Simulation summary

formula & space group & system & theory & calculated minimum vertical band gap [eV] \\
\hline
Y2ScInN4 & Cmmm & -2% uniaxial strain along [010] & rVV10 & 0.801 \\